Tris(tert-butoxy)(hydroxy)silane adsorbed on a full inhibitor layer of butanethiol (bound by BuSH → C4H9S* + ½ H2; 5.9 per nm²), less one molecule per cell, on clean (110) facet of Mo (1.54 nm² cell) was studied in transition-state theory on optB88-vdW//r2SCAN+rVV10 (remark: not checked against measurements; with estimated vibrations), where its log10(k_des/s⁻¹) for molecular desorption at 150 °C equals 8.6, its log10(k_des/s⁻¹) for molecular desorption at 250 °C equals 10.7 and its log10(k_des/s⁻¹) for molecular desorption at 350 °C equals 12.2.
Within transition-state theory on optB88-vdW//r2SCAN+rVV10, the reaction ZrCp(NMe2)3 → Zr(C5H5)(NMe2)2* + NMe2* (ZrCp(NMe2)3 = (cyclopentadienyl)tris(dimethylamido)zirconium) on TiN (100), bare (1.16 nm² cell, gas at 10 Pa) (remark: r2SCAN+rVV10 missed its lab check on sticking probabilities; a higher saddle may lie on the way; a structure isn't fully relaxed; crowded by its periodic images) is found to have an Arrhenius E_a of the reaction from the adsorbed state at 250 °C of 0.80 eV, a log k (base 10, k in s⁻¹) for the surface reaction from the adsorbed state at 250 °C of 4.7, a log10 k_r (reverse reaction, k_r in s⁻¹) at 250 °C of -1.2 and a log10(forward TOF / s⁻¹) at 250 °C, without the back reaction of 4.0.
The reaction Ru(EtCp)2 → Ru(EtCp)* + EtCp* (Ru(EtCp)2 = bis(ethylcyclopentadienyl)ruthenium) on bare TaN(100) (cubic, distorted) (1.54 nm² cell) was studied in rev-vdW-DF2//r2SCAN+rVV10 (remark: not checked against measurements; a structure isn't fully relaxed; its electronic state is in doubt; the ideal slab's distortion is peculiar to this cell), where its reaction energy before product desorption, relative to the separated reactants, with the surface annealed equals -1.94 eV.
HfCl4 adsorbed on a full inhibitor layer of pinacolborane (bound by HBpin + H* → BC6H12O2* + H2; 1.7 per nm²) on amorphous Si3N4 surface with 4.3 NH2 nm⁻² and 4.3 NH nm⁻² (1.16 nm² cell) was studied in transition-state theory on rev-vdW-DF2//r2SCAN+rVV10 (remark: not checked against measurements; one patch of a glass that a learned potential made; the slab has a lower form; with estimated vibrations), where its Arrhenius activation energy of molecular desorption at 250 °C equals 1.33 eV, its log10(k_des/s⁻¹) for molecular desorption at 150 °C equals 2.5, its log10(k_des/s⁻¹) for molecular desorption at 250 °C equals 5.5 and its log10(k_des/s⁻¹) for molecular desorption at 350 °C equals 7.6.